Calculated properties

ZB GaAs, defect pair of antisite Ga on the As sublattice and antisite Ga on the As sublattice, charge 0, spin 1, about Cs symmetry, nucleus: As with 4 Ga at 2.45 to 2.47 Å, 3.98 Å from the atom with the most spin by PBEsol on HSE06 geometries (remark: the ground state is unsure; not a gapped ground state in this method) -> quadrupole coupling constant e²qQ/h of ⁷⁵As -7.61 MHz, Voronoi atomic spin population ρ 0.051 electrons
wurtzite GaN (space group P6₃mc), defect pair of N-site As and Ga-site Fe, charge 0, spin 5/2, about C3v symmetry, nucleus: As with 3 Ga at 2.27 Å and 1 Fe at 2.30 Å, part of the defect, 2.3 Å from the atom with the most spin by HSE -> quadrupole coupling constant e²qQ/h of ⁷⁵As 15.5 MHz, η 0.00, Voronoi atomic spin population ρ 0.180 electrons, site-projected net spin of s character (PAW sphere) 0.017 electrons, p-projected spin magnetization within the atom's PAW sphere 0.090 electrons, d contribution to the site's PAW-sphere spin magnetisation 0.004 electrons